Simulation summary

Formula & Space group & Case & Theory & Average linear CTE (300–800 K, MD with a universal MLIP) [10⁻⁶/K] & Difference between the highest and lowest axial thermal expansion coefficients over 300–800 K from molecular dynamics with a universal machine-learning potential [10⁻⁶/K] \\
\hline
Ni3Si7P10 & Cm & temperature: 800 & PET-MAD & 6.0 & 1.2 \\
double perovskite Ba$_2$DyTaO$_6$ & I4/m & temperature: 800 & PET-OMat & 9.4 & 0.5 \\
BaAu4Cd2 & I4/mmm & temperature: 800 & PET-MAD & 27.0 & 15.8 \\